Simulation summary

Formula	Symmetry	Case	Method	Remark	Result
TiPtSi	Pnma	As-on-Si substitution (As_Si), with 25% arsenic	r²SCAN	doubtful: the moment doesn't fit the electron count, so bands are partly filled on this k-mesh	total magnetic moment per cell 0.751 Bohr magnetons; maximum local spin moment 0.214 Bohr magnetons
matlockite-type BaFI	-	neutral I self-interstitial (I_i), calculated in a cell of 24 atoms	GGA-PBE	doubtful	total magnetic moment per cell 0.333 Bohr magnetons; maximum local spin moment 0.086 Bohr magnetons
cubic tungsten trioxide	-	neutral missing W atom (v_W), calculated in a cell of 32 atoms	revPBE	-	total magnetic moment per cell 6 Bohr magnetons; maximum local spin moment 0.837 Bohr magnetons
w-boron nitride	P6_3mc	C-on-N substitution (C_N), 1-in-18 doping, with -0.75% equibiaxial strain parallel to (0001)	HSE03	doubtful	total magnetic moment per cell 0.500 Bohr magnetons; maximum local spin moment 0.117 Bohr magnetons
tuite (Ca3P2O8)	-	Si-on-P substitution (Si_P), with 25% silicon	SCAN	-	total magnetic moment per cell 1 Bohr magnetons; maximum local spin moment 0.241 Bohr magnetons
zinc oxide	F-43m	neutral missing Zn atom (v_Zn), calculated in a cell of 32 atoms	PW91	-	total magnetic moment per cell 1.932 Bohr magnetons; maximum local spin moment 0.281 Bohr magnetons
PbSi2N4	I-42d	Al-on-Pb substitution (Al_Pb), 1 of 4 replaced	LDA	doubtful	total magnetic moment per cell 0.972 Bohr magnetons
Rb3KH2F2	I4/mmm	neutral Rb vacancy (next to 4 F and 2 H), 32-atom cell	r²SCAN	doubtful: the moment doesn't fit the electron count, so bands are partly filled on this k-mesh	total magnetic moment per cell 0.852 Bohr magnetons; maximum local spin moment 0.175 Bohr magnetons
HZO	P2_1/m	N-on-O substitution (N_O) (site 4 of 4), with 12.5% nitrogen	r²SCAN	-	total magnetic moment per cell 1 Bohr magnetons; maximum local spin moment 0.481 Bohr magnetons
YScIn2N4	R3m	O-on-N substitution (O_N) (next to 3 In and 3 Sc), with 25% oxygen	SCAN	doubtful: the moment doesn't fit the electron count, so bands are partly filled on this k-mesh	total magnetic moment per cell 0.827 Bohr magnetons; maximum local spin moment 0.240 Bohr magnetons
Sn2SiS4	P21/c	Au substituting for Sn (3-fold site), 1 in 8	rev-vdW-DF2	-	total magnetic moment per cell 0.999 Bohr magnetons; maximum local spin moment 0.247 Bohr magnetons
InGaAlP3	Cm	neutral missing Al atom (v_Al), calculated in a cell of 36 atoms	r2SCAN+D3(BJ)	doubtful: the moment doesn't fit the electron count, so bands are partly filled on this k-mesh	total magnetic moment per cell 2.509 Bohr magnetons; maximum local spin moment 0.260 Bohr magnetons
alumina	R-3	neutral missing Al atom (v_Al) (site 3 of 3), calculated in a cell of 40 atoms	GGA-PBE	-	total magnetic moment per cell 2.999 Bohr magnetons; maximum local spin moment 0.436 Bohr magnetons
cadmium chromium selenide spinel	-	neutral Se self-interstitial (Se_i), calculated in a cell of 28 atoms	rSCAN	-	total magnetic moment per cell 24 Bohr magnetons; maximum local spin moment 3.153 Bohr magnetons
SiSe2	Ibam	neutral F interstitial, 36-atom cell	BLYP+D3(BJ)	doubtful	total magnetic moment per cell 0.000 Bohr magnetons; maximum local spin moment 0.000 Bohr magnetons
stannous fluoride	P4_12_12	In-on-Sn substitution (In_Sn), 1 of 8 replaced	GGA-PBEsol	-	total magnetic moment per cell 1 Bohr magnetons; maximum local spin moment 0.529 Bohr magnetons
Li2ZrWO6	R3	N-on-O substitution (N_O) (site 1 of 2), with 16.7% nitrogen	GGA-PBEsol	-	total magnetic moment per cell 1 Bohr magnetons; maximum local spin moment 0.252 Bohr magnetons
CsBe2BO3F2	R32	neutral Cs self-interstitial (Cs_i), calculated in a cell of 36 atoms	GGA-PBEsol	-	total magnetic moment per cell 1 Bohr magnetons; maximum local spin moment 0.250 Bohr magnetons
Sc2Au2SnGe	P-4m2	Zr-on-Sc substitution (Zr_Sc) (site 2 of 2), 1 of 8 replaced	GGA-PBEsol	doubtful	total magnetic moment per cell 0.187 Bohr magnetons; maximum local spin moment 0.012 Bohr magnetons
alpha-gallium oxide	R-3c	N-on-O substitution (N_O), with 16.7% nitrogen	AM05	-	total magnetic moment per cell 1 Bohr magnetons; maximum local spin moment 0.522 Bohr magnetons
wurtzite beryllium oxide	-	Li-on-Be substitution (Li_Be), +2.4% equibiaxial strain parallel to (0001), Li doping level 12.5%	GGA-PBEsol	-	total magnetic moment per cell 1 Bohr magnetons; maximum local spin moment 0.149 Bohr magnetons
PbSb2O6-type calcium metaantimonate	-	Ge-on-Sb substitution (Ge_Sb), 1 of 16 replaced	r2SCAN+D3(BJ)	-	total magnetic moment per cell 1 Bohr magnetons; maximum local spin moment 0.127 Bohr magnetons
In4As3Sb	R3m	Cd-on-In substitution (Cd_In) (site 1 of 4), with 25% cadmium	GGA-PBE	doubtful: a missing or small moment may come from starting with too little spin, or none	total magnetic moment per cell 0.000 Bohr magnetons; maximum local spin moment 0.000 Bohr magnetons
Pb2MgSeTe2	P3m1	In-on-Pb substitution (In_Pb) (next to 6 Te), 1 of 8 replaced	GGA-PBEsol	doubtful: the moment doesn't fit the electron count, so bands are partly filled on this k-mesh	total magnetic moment per cell 0.819 Bohr magnetons; maximum local spin moment 0.149 Bohr magnetons
Ga6AsN5	P31m	Pb-on-Ga substitution (Pb_Ga) (site 2 of 3), 1 of 18 replaced	LDA	doubtful	total magnetic moment per cell 0.926 Bohr magnetons
LuTlPI	-	S-on-I substitution (S_I) in a sheet, with 25% sulfur	WC	doubtful	total magnetic moment per cell 0.000 Bohr magnetons; maximum local spin moment 0.000 Bohr magnetons
rutile-type calcium bromide	-	neutral Cu in an interstitial position (Cu_i), calculated in a cell of 24 atoms	r²SCAN	-	total magnetic moment per cell 0.998 Bohr magnetons; maximum local spin moment 0.251 Bohr magnetons
Y2LuScO6	R3	Cd-on-Y substitution (Cd_Y) (site 2 of 2), 1 of 8 replaced	GGA-PBE	-	total magnetic moment per cell 1 Bohr magnetons; maximum local spin moment 0.092 Bohr magnetons
GaAl5N6	P3m1	neutral missing Ga atom (v_Ga), calculated in a cell of 48 atoms	GGA-PBEsol	doubtful: the moment doesn't fit the electron count, so bands are partly filled on this k-mesh	total magnetic moment per cell 1.43 Bohr magnetons; maximum local spin moment 0.301 Bohr magnetons
InGaSe2	R3m	Sb-on-Se substitution (Sb_Se) (next to 3 In), with 12.5% antimony	LDA	doubtful	total magnetic moment per cell 0.221 Bohr magnetons; maximum local spin moment 0.052 Bohr magnetons
barium aluminum tantalate	P4/mmm	neutral missing O atom (v_O) (next to 1 Al and 1 Ta), calculated in a cell of 40 atoms	LDA	doubtful: the moment doesn't fit the electron count, so bands are partly filled on this k-mesh	total magnetic moment per cell 1.088 Bohr magnetons; maximum local spin moment 0.306 Bohr magnetons
HfZrTi2N4	I-4m2	vanadium-on-Ti substitution (site 1 of 2), 1 of 8 replaced	HSE	-	total magnetic moment per cell 0.438 Bohr magnetons; maximum local spin moment 1.813 Bohr magnetons